crystal; symmetry; system; method; remark; result
inverse Heusler Mn2CoSi; -; -; r²SCAN; doubtful; "average DOS within approximately ±0.4 eV of the Fermi level 0.456 states/eV per atom; spin polarization ratio near the Fermi energy 97.72 %; largest on-site spin moment 2.921 Bohr magnetons"
Sc2CuGa2 (010) surface; C2/m, no. 12; 4.1 Å film; HSE06; -; workfunction 3.72 eV